{"compound": "SiO2", "space_group": "P1, triclinic", "system": "palladium-on-silicon substitution (site 2 of 4), 1/8 substitution", "method": "WC", "remark": "doubtful: it includes the strain energy of another functional's geometry", "substitution energy E_sub [eV]": 10.15}